Simulation summary

Formula  Case  Method  Remark  Core-level C 1s binding energy (from the Fermi level, calibrated to one measured line) [eV]
uncovered (110) face of tungsten  C atom (bonded to 3 H and C; one of 3 alike) of intact adsorbed (2,4-dimethylpentadienyl)(ethylcyclopentadienyl)ruthenium, adsorbate coverage of 0.88 per nm²  r2SCAN ΔSCF on r2SCAN+rVV10 geometries  its lab check passed, but had no case like this; partly dissociated, with a bond stretched by over 18%  285.05